SiC (silicon carbide) (P3m1) by PW91 => calculated widest gap in the density of states around E$_F$ 0.713 eV, calculated ε(lowest unoccupied) − ε(highest occupied) 0.713 eV; vs measured: SiC (hexagonal, P63mc): band gap = 3.26 eV
SnGe$_3$ (P3m1) by PET-OMAD-S (machine-learned potential) => volume 25.7 A^3/atom
TiGeSi$_2$N$_4$O$_2$ (P1) by GGA-PBE => average distance from Ti to its 4 nearest neighbors 1.889 Å
B2CTe (R3m) by r2SCAN+rVV10+SOC (remark: doubtful: it includes the strain energy of another functional's geometry) => heat of formation 0.76 eV per atom
TiRuO$_4$ (P$\bar{4}$2$_1$m), neutral vacant ruthenium site, 24-atom cell, from the pure elements by GGA-PBEsol => E$_{form}$ 4.29 eV
CdZnTe$_2$ (I$\bar{4}$2d) by GGA-PBEsol => a-axis lattice constant 6.301 Å, lattice parameter c 12.49 Å, mass density 5.802 g/cm^3, mean nearest-neighbour distance 2.679 Å, shortest interatomic distance d$_{min}$ 2.636 Å
tetragonal barium tungstate(001), 9.7 Å film by GGA-PBE => E$_{vac}$ − E$_{VBM}$ 6.96 eV
SnZnSe$_2$ (R3m), nanosheet, 1 layer by r2SCAN+D3(BJ) => heat of formation -0.43 eV per atom
β-indium monoselenide, substitutional antimony on the selenium site, 1 in 16 by PET-OMat-S (machine-learned potential) (remark: doubtful: it includes the strain energy of another functional's geometry) => substitution energy E$_{sub}$ 1.69 eV
ordered In₀.₅Ga₀.₅AlO₃ (R3) by PBE0@PBE => calculated widest gap in the density of states around E$_F$ 5.655 eV, calculated ε(lowest unoccupied) − ε(highest occupied) 5.655 eV
MgZnO2 (P4/mmm), (110) surface, 6.4 Å film by GGA-PBE => mean nearest-neighbour distance 2.130 Å, z$_{max}$ − z$_{min}$ of the slab's atomic positions 4.394 Å, shortest interatomic distance d$_{min}$ 2.102 Å
TiSnS$_4$ (P$\bar{3}$m1), substitutional antimony on the titanium site, 1 in 4 by PBE+D3(BJ) => a-axis lattice constant 3.585 Å, lattice parameter c 11.35 Å, average bond length at the dopant site (6 nearest neighbors) 2.570 Å, per-atom volume change ΔV/V$_0$ 3.122 %
Sn$_2$Si$_3$CGe$_4$ (Cm) by optB88-vdW => heat of formation 0.25 eV per atom
Mg$_2$ZnS$_3$ (Immm), substitutional gold on the zinc site, 1 in 5 by MACE-MPA-0 (machine-learned potential) => substitution energy E$_{sub}$ 1.87 eV
Zr2NiP (P21/m) by GGA-PBE => near-Fermi-level density of states (DOS, window half-width ≈ 0.2 eV) 0.744 states/eV per atom
BaCuO$_2$ (barium cuprate) (Cmcm), (001) facet, 4.0 Å film by GGA-PBEsol => E$_{vac}$ − E$_{VBM}$ 3.93 eV